formula  system  functional  remark  energy barrier for diffusion within the (0 0 1) plane [eV]
4H-SiC  diffusion of interstitial Ru, q=+2  HSE  this method missed its lab check  3.45